Calculated properties

crystal	case	theory	remark	¹⁷O QCC (C_Q) [MHz]
InGaZnO4 (amorphous, low density, 5.53 g/cm³)	O atom (bonded to 2 In and 1 Ga; 3.54 Å from the defect) at interstitial H (charge +1; as a hydroxyl; nearest metals Ga at 2.5 Å, In at 2.7 Å, In at 2.7 Å, In at 2.8 Å and Zn at 3.1 Å)	LAK on r²SCAN geometries	such values missed their lab check; a learned potential made the glass	5.01
amorphous mixed oxide of indium, gallium and zinc in the atomic proportions 1:4:1	O atom (bonded to 3 Ga; 3.17 Å from the defect) at an O vacancy holding one H (charge +1; as H on metal; the missing O was bonded to 1 In and 2 Ga; nearest metals Zn at 2.0 Å, In at 2.3 Å, Ga at 2.7 Å, Ga at 3.1 Å and Ga at 3.4 Å)	HSE06 on r²SCAN geometries	such values missed their lab check; a learned potential made the glass; includes a lasting rearrangement of the glass	6.71